Simulation summary

RuSnPb intermetallic (space group Ima2, #46) / GGA-PBEsol / electronic density of states near the Fermi level (within about 0.2 eV): 0.768 states/eV per atom
Na3Tl3Ga2N6 (space group P-6), on the lattice of Na3In3Ga2N6 / HSE / calculated bandgap energy: 0.00 eV
Cu₄Al₂InBS₈ (space group C2, #5) / GGA-PBEsol / volume: 17.6 Å³/atom
C₁₈H₁₂N₂O₂ (space group C2, #5) / rVV10 (remark: doubtful: the cell isn't fully relaxed) / volume: 9.8 Å³/atom
MnFePt₂Ni₄ intermetallic (space group Pmm2, #25), biaxially strained by -0.8% in the (001) plane / r²SCAN / magnetization M: 1.31 μB per atom
CoFe7 (space group Fm-3m) / r2SCAN+rVV10 / volume: 11.8 Å³/atom
LaSmRh₄Si₄ (lanthanum samarium rhodium silicide) (space group Cmmm, #65), biaxially strained by -1% in the (010) plane / GGA-PBEsol / maximum distance from Rh to its first-shell neighbors: 2.382 Å / (010) out-of-plane strain: 0.925 %
CaCr₂O₅ (calcium chromium oxide) (space group P2₁/m, #11) / HSE (remark: not the ground state; doubtful) / calculated Eg^dir: 1.138 eV